Computed values

Calculations on an ordered monolayer of the phosphonic acid C11H23O3P (R-PO(OH)2 → RPO3H* + H*, R = undec-10-enyl, H* on a surface anion) on clean (101) facet of anatase-phase TiO2 with r2SCAN+rVV10 on rev-vdW-DF2 geometries (remark: not checked against measurements; a small difference, which magnifies errors; at one density or more, protons moved, so the layer isn't quite the equation's product) yield a reaction energy per added molecule (on going from 3.45 to 5.17 per nm², negative if favourable) of -2.3 eV.
With r2SCAN+rVV10 on rev-vdW-DF2 geometries, we obtain for an ordered monolayer of the carboxylic acid C8H8O2 (R-COOH → RCOO* + H*, R = benzyl, H* on a surface anion) on bare GaN(10-10) (remark: not checked against measurements; a small difference, which magnifies errors) a reaction energy per added molecule (on going from 2.43 to 3.04 per nm², negative if favourable) of -3.9 eV and a reaction energy per added molecule (on going from 3.04 to 4.06 per nm², negative if favourable) of -2.6 eV.
With optB88-vdW on rev-vdW-DF2 geometries, we obtain for an ordered monolayer of the carboxylic acid C3H6O2 (R-COOH → RCOO* + ½ H2, R = ethyl) on pristine Ni(111) (remark: not checked against measurements; a small difference, which magnifies errors) a reaction energy per added molecule (on going from 3.85 to 4.81 per nm², negative if favourable) of -1.4 eV and a reaction energy per added molecule (on going from 4.81 to 5.50 per nm², negative if favourable) of -0.5 eV.
With BEEF-vdW on rev-vdW-DF2 geometries, we obtain for an ordered monolayer of the alcohol C10H5F17O (R-OH → RO* + ½ H2, R = 1H,1H,2H,2H-perfluorodecyl) on bare Cu(100) (remark: not checked against measurements; a small difference, which magnifies errors) a reaction energy per added molecule (on going from 2.25 to 2.63 per nm², negative if favourable) of -0.9 eV and a reaction energy per added molecule (on going from 2.63 to 3.16 per nm², negative if favourable) of -1.1 eV.
Calculations on an ordered monolayer of the phosphonic acid C18H39O3P (R-PO(OH)2 → RPO3H* + ½ H2, R = octadecyl) on bare Ru(0001) with rev-vdW-DF2 (remark: not checked against measurements; a small difference, which magnifies errors) yield a reaction energy per added molecule (on going from 3.17 to 3.97 per nm², negative if favourable) of -4.0 eV and a reaction energy per added molecule (on going from 3.97 to 4.54 per nm², negative if favourable) of -3.9 eV.
With r2SCAN+rVV10 on rev-vdW-DF2 geometries, we obtain for an ordered monolayer of the carboxylic acid C11H5F17O2 (R-COOH → RCOO* + H*, R = 1H,1H,2H,2H-perfluorodecyl, H* on a surface anion) on bare tetragonal SrTiO3(001), TiO2-ended (remark: not checked against measurements; a small difference, which magnifies errors) a reaction energy per added molecule (on going from 1.65 to 2.20 per nm², negative if favourable) of -2.0 eV and a reaction energy per added molecule (on going from 2.20 to 3.30 per nm², negative if favourable) of -3.2 eV.
Calculations on an ordered monolayer of the thiol C7H8S (R-SH → RS* + H*, R = benzyl, H* on a surface anion) on bare m-HfO2(001) surface with optB88-vdW on rev-vdW-DF2 geometries (remark: not checked against measurements; the surface may rebuild to a lower form; a small difference, which magnifies errors; at one density or more, includes a rearrangement of the surface) yield a reaction energy per added molecule (on going from 2.53 to 3.79 per nm², negative if favourable) of -1.7 eV.
Calculations on an ordered monolayer of the carboxylic acid C5H10O2 (R-COOH → RCOO* + ½ H2, R = butyl) on clean ZrN(100) surface with BEEF-vdW on rev-vdW-DF2 geometries (remark: not checked against measurements; a small difference, which magnifies errors) yield a reaction energy per added molecule (on going from 3.18 to 3.82 per nm², negative if favourable) of -3.3 eV and a reaction energy per added molecule (on going from 3.82 to 4.77 per nm², negative if favourable) of -2.8 eV.
With r2SCAN+rVV10 on rev-vdW-DF2 geometries, we obtain for an ordered monolayer of the thiol C6H6S (R-SH → RS* + H*, R = phenyl, H* on a surface anion) on adsorbate-free rutile-type GeO2(110) (remark: not checked against measurements; sensitive to the slab's thickness; a small difference, which magnifies errors; at one density or more, not every molecule is bonded to the surface; at one density or more, protons moved, so the layer isn't quite the equation's product) a reaction energy per added molecule (on going from 3.74 to 4.20 per nm², negative if favourable) of -1.1 eV.
With rev-vdW-DF2, we obtain for an ordered monolayer of the phosphonic acid C18H39O3P (R-PO(OH)2 → RPO3* + H2, R = octadecyl) on pristine Ag(111) (remark: not checked against measurements; a small difference, which magnifies errors) a reaction energy per added molecule (on going from 3.47 to 3.97 per nm², negative if favourable) of 0.2 eV and a reaction energy per added molecule (on going from 3.97 to 4.63 per nm², negative if favourable) of -0.4 eV.
With optB88-vdW on rev-vdW-DF2 geometries, we obtain for an ordered monolayer of the phosphonic acid C18H39O3P (R-PO(OH)2 → RPO3* + H2, R = octadecyl) on bare Ta(110) (remark: not checked against measurements; a small difference, which magnifies errors) a reaction energy per added molecule (on going from 3.72 to 4.35 per nm², negative if favourable) of -4.4 eV and a reaction energy per added molecule (on going from 4.35 to 5.21 per nm², negative if favourable) of -4.6 eV.
Calculations on an ordered monolayer of the amine C4H11N (R-NH2 → RNH2*, R = butyl) on pristine Au(111) with optB88-vdW on rev-vdW-DF2 geometries (remark: not checked against measurements; without the herringbone reconstruction; a small difference, which magnifies errors; at one density or more, not every molecule is bonded to the surface) yield a reaction energy per added molecule (on going from 3.92 to 4.58 per nm², negative if favourable) of 0.1 eV and a reaction energy per added molecule (on going from 4.58 to 5.49 per nm², negative if favourable) of -1.8 eV.
Calculations on an ordered monolayer of the carboxylic acid C5H10O2 (R-COOH → RCOO* + H*, R = butyl, H* on a surface anion) on clean AlN(10-10) surface with r2SCAN+rVV10 on rev-vdW-DF2 geometries (remark: not checked against measurements; a small difference, which magnifies errors) yield a reaction energy per added molecule (on going from 2.59 to 3.24 per nm², negative if favourable) of -5.1 eV and a reaction energy per added molecule (on going from 3.24 to 4.32 per nm², negative if favourable) of -2.6 eV.
With r2SCAN+rVV10 on rev-vdW-DF2 geometries, we obtain for an ordered monolayer of the carboxylic acid C8H8O2 (R-COOH → RCOO* + H*, R = benzyl, H* on a surface anion) on bare α-Al2O3(0001) (remark: not checked against measurements; a small difference, which magnifies errors; at one density or more, includes a rearrangement of the surface) a reaction energy per added molecule (on going from 3.41 to 5.11 per nm², negative if favourable) of -2.6 eV.